formula	system	theory	remark	Gibbs free energy of the reactant complex relative to the separated reactants at 25 °C [kJ mol⁻¹]	relative Gibbs energy of TS3 (Al-O scission, 25 °C, separated reactants = 0) [kJ mol⁻¹]
aqueous-phase reaction of HF plus H3O⁺ with the aluminum silicate model cluster Al(OH)2(H2O)–OSi(OH)3 that breaks the Al–O bond	extra explicit H2O: 3, etchant: 1 mol/L, preassociated, pathway: metal binds incoming ligand first	ωB97M-V/SMD//B3LYP-D4	this method missed its lab check; includes the metal's uptake of water; the metal may hold too few waters; forms with a further bridge, which can be much lower, were left out	-66.5	-36.6